According to DFT (r2SCAN), a Pb atom occupying a Si lattice site in Si₂CN₄ [#41] has a nearest-neighbour Pb–N distance, charge state 0 of 2.09 Å, a Pb dopant offset from the lattice site at q = 0 of 0.41 Å, a nearest-neighbour Pb–N distance, charge state -1 of 2.23 Å, a Pb dopant offset from the lattice site at q = -1 of 0.75 Å, a nearest-neighbour Pb–N distance, charge state -2 of 2.30 Å and a Pb dopant offset from the lattice site at q = -2 of 0.96 Å.